Ti-doped polar orthorhombic HfO2 (Pca2₁) with Ti on 6.25% of cation sites ((111) film, -3% biaxial strain, one Hf30Ti2O64 SQS) was studied in PBEsol (remark: not checked against measurements), where its tr(ε^S)/3 (static, relative) equals 22.3, its static dielectric constant normal to the film at fixed strain equals 24.8, its ⟨ε∞⟩ equals 5.32, its ε11^S (static, a = long axis) equals 19.9, its static relative permittivity εr along the b axis at constant strain equals 24.2 and its polar-axis (c) static dielectric constant, strain-clamped equals 22.8. A Zn-vacancy complex in alpha-titanium (in the lowest-energy configuration along its migration path) was studied in PBEsol (remark: a rival form or path lies close; this method missed its lab check), where its V_rel equals -10.2 Å3. Within r2SCAN on r2SCAN+rVV10 geometries, a substrate-free ZrO2 film 6 cation layers thick, cut parallel to the (100) plane of the antipolar Pbca crystal (planes indexed in a 10.1 × 5.3 × 5.1 Å lattice, strained by -3% along both in-plane axes, bare surfaces) (remark: not checked against measurements) is found to have a γ_surf (mean of both faces, relative to the equally strained crystal) of 1.90 J/m², an energy difference ΔE relative to the undeformed monoclinic (P21/c) bulk crystal of 627.7 meV per cation, a parent-crystal energy at the film's strain, referenced to the bulk monoclinic P21/c phase at zero strain of 131.3 meV per cation and an abs. face-to-face vacuum-level offset of 0.01 eV. Within r²SCAN, an O atom (bonded to 1 In, 1 Ga and 1 Zn; 2.97 Å from the defect) at an O vacancy holding two H (charge 0; as two H on metals; the missing O was bonded to 1 In, 1 Ga and 2 Zn; nearest metals Ga at 1.8 Å, Zn at 1.8 Å, Zn at 2.5 Å, In at 2.9 Å and Zn at 3.5 Å) in amorphous phase of In-Ga-Zn-O with 1:3:6 cation stoichiometry (remark: not checked against measurements; a learned potential made the glass; includes a lasting rearrangement of the glass; with the core hole its sign may differ) is found to have an initial-state O 1s core-level binding energy shift relative to the O average in the defect-free film of 0.05 eV and an O 1s BE shift (initial state only, same atom, defective minus pristine) of 0.07 eV. Within rev-vdW-DF2, loss of one H atom from adsorbed SiH2Cl to the surface, forming SiHCl* and H*, on Si-terminated Mo5Si3(110) is found to have a stretched Si-H bond length in the TS geometry (bond breaking) of 2.83 Å, a rigid-slab imaginary frequency at the first-order saddle point, given as a positive number of 611 cm^-1, a net Bader charge of the adsorbate at the transition state of -0.73 e and a ZPVE correction to the forward barrier height of -0.07 eV. The reaction Hf(NMe2)4 → Hf(NMe2)3* + NMe2* (Hf(NMe2)4 = tetrakis(dimethylamido)hafnium) at a full inhibitor layer of trimethoxy(phenyl)silane (bound by SiPh(OMe)3 → SiC9H13O3* + ½ H2; 1.3 per nm²) on clean tungsten (110) surface (supercell area of 1.48 nm²) was studied in r2SCAN+rVV10 (remark: not checked against measurements), where its energy of the transition state with respect to the separated reactants equals 0.03 eV, its activation barrier from the adsorbed state equals 1.13 eV, its ΔE‡ shift of the TS level by the inhibitor (inhibited − uninhibited, best site on each) equals 3.62 eV and its E(adsorbed products) − E(separated reactants) equals -1.25 eV. a free-standing (111) film of 4 cation layers cut from polar orthorhombic (Pca21) Hf0.5Zr0.5O2 (polar axis c, Hf and Zr in alternate planes, with 1 × (OH⁻ added on the positive face and H⁺ added on the negative face) per 45 Å² cell) was studied in r2SCAN+rVV10 (remark: not checked against measurements; sensitive to the arrangement of H; the k-mesh can miss a band edge), where its ionization potential (IP) on the positive-polarization side equals 6.58 eV, its ionisation potential at the negatively polarised face equals 6.11 eV, its electron affinity χ of the positively poled surface equals 2.38 eV, its EA of the negatively polarized surface equals 1.91 eV and its computed electronic band gap (counting any surface states) equals 4.20 eV. Within r²SCAN, the Fe interstitial in aluminium nitride (uncharged, 2 unpaired e⁻) is found to have a d_Fe–N (3 nearest N) of 2.03 Å, a radial force constant kr between Fe and each of its 3 nearest N neighbours of 9.1 eV/Å², a d_Fe–Al (3 nearest Al) of 2.26 Å, a radial force constant kr between Fe and each of its 3 nearest Al neighbours of 7.3 eV/Å², a d(Fe–Al) for the 4th–6th nearest Al atoms of 2.29 Å and a bond-stretching force constant k between Fe and its 4th through 6th closest Al atoms of 7.3 eV/Å². interstitially dissolved carbon at the asymmetric 22° boundary between (10 -9 -1 7) and (5 -11 6 7) facing planes in hcp ruthenium (MLIP stability rank 20/101 (rank 1 most stable), solute coverage 0.84 atoms/nm²) was studied in r2SCAN + Landauer transport (remark: this method missed its lab check on pure metals' clean boundaries), where its RA_doped − RA_clean equals 0.003 fΩ m², its resistance-area product equals 0.665 fΩ m², its average electron reflection coefficient, incident from the (10 -9 -1 7) grain equals 50.8 %, its average electron reflection coefficient, incident from the (5 -11 6 7) grain equals 52.0 % and its G/A (Landauer) equals 0.7726 ×10¹⁵ S/m². Within ωB97M-V//ωB97X-D3(BJ), the gas-phase dissociation Mg(NH2)(OtBu) → Mg(OtBu) + NH2 (remark: not checked against measurements) is found to have a BDE at 0 K of 3.64 eV. Within RPBE, O at the coincidence interface of Rh(111) with Si-terminated 3C-SiC(111) (one solute atom per 0.75 nm², matched at 4:3 surface cells, rotated by 30°, SiC strained by 0.7% and 0.7%) (remark: the same calculation in r2SCAN missed its lab check; an idealized interface, with no sites tried inside the SiC; the conductor would break within itself first) is found to have a Rice-Wang ΔW_sep per solute, solute retained on the cleaved Rh surface (< 0 embrittling) of -1.41 eV. Within PBE0-D3(BJ)/SMD//B3LYP-D4, the aqueous cleavage of the Mo-O bond of MoO2(OH)-OMoO2OH (a cluster model of MoO3) by water (helped by NH3) (3 further explicit waters, etchant at 1 mol/L, hydrolysis) (remark: this method missed its lab check; includes the metal's uptake of water; the metal may hold too few waters; forms with a further bridge, which can be much lower, were left out) is found to have a Gibbs free energy of association of the separated reactants into the reactant complex at 25 °C of -81.0 kJ mol⁻¹, a Gibbs energy of the transition state relative to the separated reactants (Mo-O breaks and H transfer, 25 °C) of -37.1 kJ/mol and a free energy of the product complex with respect to the isolated reactants at 25 °C of -54.7 kJ mol⁻¹. Within optB88-vdW//rev-vdW-DF2, CHC* dissociation into C2* and H* on the Si-terminated C49-TiSi2(021) surface (a < c < b) (remark: not checked against measurements) is found to have a surface reaction energy ΔE, each adsorbate in its own cell of 0.40 eV. the dissociation of adsorbed Al(CH3)2F into adsorbed Al(CH3)2 and F on Mo(111) was studied in r2SCAN+rVV10//rev-vdW-DF2 (remark: this method puts whole depositions too far uphill), where its surface reaction energy ΔE, each adsorbate in its own cell equals 0.69 eV. Within r2SCAN+rVV10, wurtzite GaN in which Mg replaces 6.25% of the cations and 2.08% of the N sites are left vacant for charge compensation (zero stress, one Ga45Mg3N47 special quasirandom structure (SQS)) is found to have a mean Bader charge on Ga atoms of 1.65 e, a mean Bader charge on Mg atoms of 1.69 e and a mean Bader charge on N atoms of -1.69 e. Within HISS, one N atom replacing one O atom in amorphous Ga-Zn oxide (Ga:Zn atomic ratio 5:1) (on a threefold-coordinated O site with Ga neighbors at 1.83, 1.84 and 1.92 Å in the pristine host) (remark: a learned potential made the glass; not checked against measurements, and a related check on crystals missed; a single hole may be bound too weakly; one site in one model) is found to have an effective U of the defect of 0.19 eV. Hf0.5Zr0.5O2 with the monoclinic P21/c structure, Mg acceptors on 3.12% of the cation sublattice, O-site vacancies (1.56%) providing charge compensation (in-plane cell vectors of the polar phase's (001) plane scaled by -1% biaxial strain, own orientation of lowest energy, one special quasi-random Zr16Hf15MgO63 cell) was studied in r2SCAN+rVV10 (remark: not checked against measurements), where its shortest edge length of the pseudo-cubic unit cell equals 4.988 Å, its length of the middle pseudocubic axis equals 5.189 Å and its maximum pseudocubic lattice parameter equals 5.308 Å. the tetragonal P42/nmc phase of HfO2 with Y on 6.25% of the cation sublattice, 1.56% of O sites vacant for charge compensation and a further 1.56% vacant without compensation (zero stress, one Hf30Y2O62 special quasirandom structure (SQS)) was studied in r2SCAN+rVV10 (remark: the tetragonal cell is distorted, and is tetragonal only on average; the atoms moved further after the cell was relaxed, which leaves some stress), where its mean Bader charge on Y atoms equals 2.26 e, its mean Bader charge on Hf atoms equals 2.69 e and its mean Bader charge on O atoms equals -1.37 e. The reaction BCl3(g) + H* → BCl2* + HCl(g) (exchange with a surface group; the two bonds swap partners) at a surface Si atom on H-covered Si(110) (1.25 nm² cell) was studied in transition-state theory on ωB97M-V//r2SCAN+rVV10 with a CCSD(T) cluster correction (remark: not checked against measurements), where its log₁₀ of the first-order rate constant for reaction from the adsorbed state, in s⁻¹, at 800 °C equals 2.2. Tetrakis(dimethylamido)hafnium adsorbed on a full inhibitor layer of HCOOH (bound by HCOOH + OH* → CHO2* + H2O; 4.1 per nm²), less one molecule per cell, on a-SiO2 with a surface OH coverage of 4.1 per nm² (supercell area of 1.45 nm²) was studied in transition-state theory on r2SCAN+rVV10 (remark: not checked against measurements; one patch of a glass that a learned potential made; the slab has a lower form; with estimated vibrations), where its Arrhenius activation energy of molecular desorption at 250 °C equals 0.99 eV, its log₁₀ of the Arrhenius prefactor for desorption of the intact molecule, in s⁻¹, at 250 °C equals 22.3, its log10[k_des,mol (s⁻¹)] at 150 °C equals 10.4 and its log10[k_des,mol (s⁻¹)] at 250 °C equals 12.7. Within scalar-relativistic r2SCAN, a single gas-phase pair of neutral Se and Cs atoms (lowest of the calculated electronic states) is found to have an ε_HOMO(R = 2.2 Å) of -3.91 eV, an ε_HOMO(R = 2.4 Å) of -4.58 eV and an ε_HOMO(R = 2.6 Å) of -4.31 eV. diffusion of the Si vacancy along the Σ5 (310)[001] symmetric tilt grain boundary in fluorite CoSi2 was studied in PBEsol (remark: not checked against measurements), where its energy change on moving the defect from bulk CoSi2 to the boundary (negative if energetically favourable) equals -1.57 eV. w-AlN:Lu with Lu at 8.33% of cation sites ((0001) film biaxially strained by -1%, one Al44Lu4N48 SQS, P reversal in 48 f.u., lowest path found, path unconstrained) was studied in r2SCAN+rVV10 (remark: not checked against measurements), where its transition-state energy for polarization switching, relative to the initial polar state equals 80.8 meV per formula unit. Within PBEsol on r2SCAN+rVV10 geometries, a short-circuited Mo(110)/Hf0.5Zr0.5O2(001)/Mo(110) capacitor with a polar Pca2_1 film (8 cation planes thick, ordered alloy, bcc Mo strained to fit the film, abrupt single-domain model, polarization counted from cubic fluorite, with 1/2 O removed for each outermost cation at its top interface, polarized toward the top interface) (remark: the same calculation in HSE06 missed its lab check) is found to have a Φn (P pointing away from the interface) of 1.34 eV, a φBn at the interface where P points from the film into the electrode of 0.80 eV, a p-type SBH (polarization away from the interface) of 2.69 eV and a hole barrier height for polarization directed toward the interface of 3.24 eV.